| Crystal | Case | Method | Remark | Stretched Rh-O bond length in the TS geometry (bond breaking) [Å] | Imaginary frequency of the transition state (magnitude, rigid slab) [cm⁻¹] | net QTAIM charge on the adsorbate in the transition state [e] | Change in forward activation energy on including zero-point energy [eV] |
|---|---|---|---|---|---|---|---|
| reaction Rh(C2H4)2(acac)* → Rh(C2H4)2* + acac* on Rh(111) precovered with 5.7 NH per nm² | 1.57 nm² cell, acac: acetylacetonate | rev-vdW-DF2 | the barrier may be far too high, as the path may not begin at the reactant's lowest pose | 2.38 | 57 | -0.65 | -0.12 |